First-principles data

Formula	Case	Method	Remark	Reaction energy for chemisorption from the gas, with reaction at the surface (negative = exothermic) [eV]
Hf(OiPr)4 adsorbed on amorphous SiO2 with 4.1 OH per nm²	coverage 0.34 per nm², reacted: split into HfC9H21O3 (on O) and C3H7O (on Si), 1 Hf-O bond opened	RPBE-D3//r2SCAN+rVV10	the same calculation in r2SCAN+rVV10 missed its lab check; one small patch, and a learned potential made the glass; counts from the monomer, though the vapour can be largely dimers; the surface is metastable, as it has a lower form; other products may be lower	-1.45
CF3 adsorbed on bare Si(100), with buckled dimers (p(2×2))	coverage 0.85 per nm², reacted: split into CF2 (on Si) and F (on Si), 1 C-F bond opened	ωB97M-V//r2SCAN+rVV10	the same calculation in r2SCAN+rVV10 missed its lab check; other products may be lower	-4.24
Hf(NMe2)4 adsorbed on aminated monoclinic HfO2(001), with 3.8 bridging NH2 and 3.8 bridging OH per nm²	coverage 0.95 per nm², reacted: HfC8H25N4 (with H from the surface, on N and O)	rev-vdW-DF2//r2SCAN+rVV10	not checked against measurements; the surface is metastable, as it has a lower form; other products may be lower	-1.56